First-principles data

the reaction Al(N(CH3)2)2* → Al(N(CH3)2)* + N(CH3)2* on Al/Rh-terminated RhAl(110) precovered with 11.9 Al per nm², 1.01 nm² cell by rev-vdW-DF2 → breaking Al-N bond distance at the TS 2.99 Å, rigid-slab imaginary frequency at the first-order saddle point, given as a positive number 136 cm^-1, net adsorbate charge at the transition state from Bader analysis -1.09 e, ZPVE correction to the forward barrier height -0.05 eV
reaction Al(N(CH3)2)3* → Al(N(CH3)2)2* + N(CH3)2* on Al/Ni-terminated NiAl(110) precovered with 3.0 (Cp) per nm², 1.64 nm² cell by rev-vdW-DF2 (remark: the layer rearranges into a higher form than its reference, and a lower one may exist) → breaking Al-N bond distance at the TS 2.76 Å, rigid-slab imaginary frequency at the first-order saddle point, given as a positive number 102 cm^-1, net adsorbate charge at the transition state from Bader analysis -0.52 e, ZPVE correction to the forward barrier height 0.06 eV